Computed values

r2SCAN+rVV10//rev-vdW-DF2 predicts that the reaction MoBr* + H* → Mo* + HBr* on Mo/N-terminated β-Mo2N(001) (remark: the same calculation in rev-vdW-DF2 missed its lab check; the program warned about an electronic state; probably too high; no saddle, and the path may rise further) has a maximum energy along the proposed reaction path, relative to the separately adsorbed reactants of 2.65 eV.

optB88-vdW//rev-vdW-DF2 gives MoBr2* + H* → MoBr* + HBr* on Mo(111) (remark: the same calculation in rev-vdW-DF2 missed its lab check; probably too high; no saddle, and the path may rise further; the top lies below the separated reactants or products) a maximum energy along the proposed reaction path, relative to the separately adsorbed reactants of 2.33 eV.

r2SCAN+rVV10//rev-vdW-DF2 predicts that the elementary step AlH(CH3)2F* + TaF4* → Al(CH3)2F* + TaHF4* on Al-terminated Al3Ta(110) (remark: the same calculation in rev-vdW-DF2 missed its lab check; no saddle, as the path falls straight to the products) has a maximum energy along the proposed reaction path, relative to the separately adsorbed reactants of 0.20 eV.

RPBE//rev-vdW-DF2 gives the reaction AlH3* + CuI* → AlH3I* + Cu* on Cu(111) (remark: close to its periodic image, so may depend on the cell's size; the barrier may be too low, as DFT didn't follow the whole path; a lower minimum lies just before the saddle; no saddle was found on the path) a maximum energy along the proposed reaction path, relative to the separately adsorbed reactants of 0.35 eV.

RPBE//rev-vdW-DF2 gives the reaction ScI3* + H* → ScI2* + HI* on the Al/Sc-terminated Al3Sc(111) surface (remark: no saddle, and the path may rise further; the top lies below the separated reactants or products) a maximum energy along the proposed reaction path, relative to the separately adsorbed reactants of 2.18 eV.

r2SCAN+rVV10//rev-vdW-DF2 predicts that the reaction of adsorbed TaI2 with adsorbed H to form adsorbed TaI and HI on the N-terminated (10-11) surface of ε-TaN (remark: the same calculation in rev-vdW-DF2 missed its lab check; no saddle, and the path may rise further) has a maximum energy along the proposed reaction path, relative to the separately adsorbed reactants of 3.13 eV.

r2SCAN+rVV10//rev-vdW-DF2 predicts that the reaction TiI* + H* → Ti* + HI* on Al-terminated γ-TiAl(110) (remark: the same calculation in rev-vdW-DF2 missed its lab check; the energy of spin polarization is rev-vdW-DF2's; no saddle was found on the path; the slab's lower magnetic state isn't used; the top lies below the separated reactants or products) has a maximum energy along the proposed reaction path, relative to the separately adsorbed reactants of 2.75 eV.

optB88-vdW//rev-vdW-DF2 gives the reaction NH3* + Br* → NH2* + HBr* on N/Ti-terminated TiN(100) (remark: the same calculation in rev-vdW-DF2 missed its lab check; freeing the products takes more than this barrier; a lower minimum lies just before the saddle; no saddle was found on the path; a reactant or product has no intact minimum) a maximum energy along the proposed reaction path, relative to the separately adsorbed reactants of 2.05 eV.

RPBE//rev-vdW-DF2 gives IrCl(CO)3* + AlH3* → Ir(CO)3* + AlH3Cl* on Ir(111) (remark: a bond is so stretched that an adsorbate may be little more than its pieces; the barrier may be far too high, as the path may not begin at the reactant's lowest pose; no saddle, as the path falls straight to the products) a maximum energy along the proposed reaction path, relative to the separately adsorbed reactants of 0.70 eV.

RPBE//rev-vdW-DF2 gives the reaction AlCl* + H* → Al* + HCl* on Ru(0001) (remark: no saddle was found on the path; the top lies below the separated reactants or products) a maximum energy along the proposed reaction path, relative to the separately adsorbed reactants of 2.27 eV.